First-principles data

Calculations on Al3AsSb2 (I-4m2) (+3% uniaxial strain along [001]) with r²SCAN yield an avg. transverse strain εT of -0.917 %.